Simulation summary

PET-MAD-S 1.6 (machine-learned potential) predicts that TaNb₂Cd₂ in No. 139 has a formation energy referenced to the I4/mmm phases of Ta₃Cd₂ and Nb₃Cd₂ of -7.038 meV/atom.